Computed values

Compound & Symmetry & System & Method & Result \\
\hline
α-TeO$_2$ & - & excess electron self-trapped as a small polaron & DFT-r2SCAN & trapping energy 0.48 eV; level below conduction band 2.59 eV; distortion energy 2.11 eV \\
trirutile Fe$_2$TeO$_6$ & - & Fe–Te exchange defect, charge: 0 & r2SCAN+U & energy to exchange two nearby atoms 1.79 eV \\
Sr$_2$Zn$_2$As$_3$ & C2/m, #12 & H$_{i}$ center, in the growth regime where the defect forms most readily & r2SCAN with HSE06 band edges & formation energy with Fermi level in mid gap 1.33 eV \\
triclinic Mg$_2$B$_2$O$_5$ & - & (0 1 $\bar{1}$) facet, outermost layer O, subsurface Mg, from the bulk band edges & DFT-HSE06 & electron affinity 0.73 eV \\